PBEsol predicts that Na2O [Fm-3m] (+2.4% (110) biaxial strain) has a density of 2.357 g/cm³, a mean distance to the nearest neighbour of 2.393 Å, a shortest distance from Na to its first shell of neighbours of 2.393 Å, a longest distance from Na to its first shell of neighbours of 2.449 Å and a strain normal to the (110) plane of -1.453 %. As measured, unstrained Na2O (fluorite, Fm-3m) has a density of 2.39 g/cm³ (X-ray).

PBE gives Fe8Co7Pt [P4/mmm] a density of 9.289 g/cm³, a mean distance to the nearest neighbour of 2.469 Å, a lattice constant a of 2.812 Å, a lattice constant c of 23.84 Å and a mean distance from the Pt site to its 8 nearest neighbours of 2.689 Å.